Computed values

Na2ZnGeO4 [Pc], temperature: 300, grain: 20, mass of: Ge, mass: 28.1; Boltzmann equation in r²SCAN, with Ge's mass set to 28.1; orientation-averaged phonon thermal conductivity at 300 K from the Boltzmann transport equation using r²SCAN and a modified mass for one element 6.36 W m⁻¹ K⁻¹; largest principal value of the r2SCAN BTE lattice thermal conductivity tensor at 300 K with the mass of one element artificially altered 7.62 W m⁻¹ K⁻¹; κ$_{lat}$ along the lowest-conductivity axis (T = 300 K, BTE, r²SCAN, mass of one atomic species changed) 5.07 W m⁻¹ K⁻¹; r2SCAN-BTE phonon thermal conductivity anisotropy factor (highest/lowest direction) at 300 K after changing the atomic mass of one element 1.50; orientationally averaged lattice thermal conductivity κ$_l$ at 300 K with monoisotopic elements and mass substitution on one species (Peierls–Boltzmann equation, r2SCAN) 6.40 W m⁻¹ K⁻¹; mean phonon Γ/ω at 300 K (r2SCAN BTE, atomic mass of one species altered) 2.40 %
6H-Ta$_2$Ba$_4$O$_9$ [#176]; HSE06; calculated VBM–CBM gap 5.7 eV
Zn$_2$CdMgTe$_4$ [#121]; r²SCAN+rVV10; D$_{calc}$ 5.22 g/cm3; energy above the convex hull of competing phases 17 meV/atom; E$_{coh}$ 2.70 eV per atom
NiNaIO$_6$ [#149]; AMSET without the carriers' screening of phonons (r²SCAN's bands fitted to HSE06's, with spin-orbit coupling); Fröhlich scattering fraction for electrons in the impurity-free crystal at 600 K 95 %; AMSET n-type PF_best/PF_worst at 600 K and the optimal doping for the best axis 2.7; n-type PF_max at 600 K (AMSET, best axis) 3.1 μW/(cm K²); n-type electrical conductivity from AMSET at a carrier density of 10¹⁹ cm⁻³ and T = 600 K 1 S/cm; μ$_e$ (n = 10¹⁹ cm⁻³, 600 K, AMSET) 1 cm² V⁻¹ s⁻¹